crystal & symmetry & expt. & functional & remark & result \\
\hline
calcium scandium oxide (CaSc2O4) & Cmcm, #63 & CaSc2O4 (Pnma): density 3.89 g/cm³ & r²SCAN & - & volumetric mass density 3.89 g/cc; formation energy with respect to competing phases 16 meV atom⁻¹; cohesive energy 6.75 eV/atom \\
Ag2GaAlTe4 & I-4 & - & Boltzmann equation in r²SCAN & - & max/min LTC anisotropy at 300 K (DFT-r2SCAN + BTE) 1.03; 300 K lattice thermal conductivity (LTC) in the lowest-κ direction from r2SCAN Boltzmann transport calculations 1.61 W/mK; average frequency-normalised phonon broadening at 300 K at the r2SCAN level 2.8 %; average κ_L at 300 K (BTE, r2SCAN) 1.65 W/mK \\
radium calcium copper oxide (RaCaCu2O4) & P4/mmm, #123 & - & r²SCAN+U & - & r2SCAN+U BTE phonon MFP at 50% thermal conductivity accumulation at 300 K 8.0 nm; four-phonon contribution to the total scattering rate of heat-carrying phonons at 300 K (BTE, r2SCAN+U) 8.8 %; fraction of bulk lattice thermal conductivity retained at a grain size of 50 nm (300 K, r2SCAN+U) 72.7 % \\
BaCrTeO6 & C2, #5 & - & r²SCAN & - & maximum longitudinal piezoelectric coefficient d_33 14.6 pC/N; piezoelectric coefficient e_33 along the direction of its maximum 0.57 C/m2; largest transverse piezoelectric stress coefficient e31,f of a film clamped in plane 0.89 C/m2; hydrostatic piezoelectric strain constant 2.0 pC/N; minimum principal converse piezoelectric coefficient d with the field along the polar axis -2.9 pC/N; largest shear piezoelectric strain constant 36.1 pC/N \\
scandium silver oxide (Sc3AgO) & I4/mcm, #140 & - & r²SCAN+rVV10 & - & volumetric mass density 5.14 g/cc; formation energy with respect to competing phases -82 meV atom⁻¹; cohesive energy 5.24 eV/atom; DOS at E_F 0.27 per eV per atom \\
mercury cadmium oxide (HgCd2O3) & R-3m, #166 & - & HSE06 & - & calculated E_g (direct) 1.54 eV; calculated E_g^SOC 1.38 eV; volumetric mass density 8.62 g/cc; formation energy with respect to competing phases 11 meV atom⁻¹ \\
Ga2Ge2O7 & P21/c & - & r²SCAN & - & mean atomic volume 12 A^3/atom \\
DySF(0 0 1) & P4/nmm, #129 & - & r²SCAN+rVV10 & 4f levels left out & IP 6.9 eV \\
Bi3SbTe2(1 3 0) & C2/c, #15 & - & r²SCAN+rVV10 & - & work function Φ 4.2 eV \\
manganese iron tantalum oxide (Mn2FeTaO6) & R3, #146 & - & r²SCAN+U, with HSE06's ε∞ & - & ε_s 26 \\
NpRh4Zn3 & P4/mmm & - & r²SCAN & - & width of the hyperbolic energy window 0.00 eV; CIELAB chroma 4; CIELAB L* 76.2; red–green coordinate a* 2; b* component in CIE L*a*b* color space 3; minimum plasma energy over polarizations 2.91 eV \\
MgIn2GeN4 & I-42m, #121 & - & phonons at Γ and the response to a field (r²SCAN+rVV10) & - & AMSET input static dielectric constant ε_0 10.6; effective polar phonon energy 75 meV \\